Calculated properties

monoclinic Cu2MgSSiTe3 (Cm) was studied in r²SCAN+rVV10, where its calculated density equals 4.97 g/cm³, its energy above the convex hull of competing phases equals 88 meV per atom and its atomisation energy per atom equals 3.59 eV/atom. Within r²SCAN, hexagonal C2SiTa3 (P6_3/mmc) is found to have a calculated density of 12.88 g/cm³, an energy above the convex hull of competing phases of 76 meV per atom, an atomisation energy per atom of 7.84 eV/atom and a DOS(EF) of 0.48 per eV per atom. Within r²SCAN+rVV10, pyrite-type P2Pt (Pa-3) is found to have a calculated density of 9.16 g/cm³, an energy above the convex hull of competing phases of -362 meV per atom and an atomisation energy per atom of 5.20 eV/atom. When it is measured, the density is 9.01 g/cm³. Within r²SCAN, orthorhombic CuHo2KSe4 (Cmcm) is found to have a calculated density of 6.16 g/cm³ and an energy above the convex hull of competing phases of -13 meV per atom. tetragonal OsTa8 (I4/mmm) was studied in r²SCAN, where its calculated density equals 17.29 g/cm³, its energy above the convex hull of competing phases equals 12 meV per atom, its atomisation energy per atom equals 8.13 eV/atom and its DOS(EF) equals 0.88 per eV per atom. Within r²SCAN, tetragonal NbSbZr (I4/mmm) is found to have a calculated density of 7.99 g/cm³, an energy above the convex hull of competing phases of -10 meV per atom, an atomisation energy per atom of 5.52 eV/atom and a DOS(EF) of 0.58 per eV per atom. defect chalcopyrite CdIn2Te4 (I-4) was studied in r²SCAN+rVV10, where its calculated density equals 5.73 g/cm³, its energy above the convex hull of competing phases equals -18 meV per atom and its atomisation energy per atom equals 2.85 eV/atom. Experimentally, it has a density of 5.9 g/cm³ (defect chalcopyrite). Within r²SCAN, tetragonal MgP2 (P4_12_12) is found to have a calculated density of 2.07 g/cm³, an energy above the convex hull of competing phases of 60 meV per atom and an atomisation energy per atom of 3.31 eV/atom.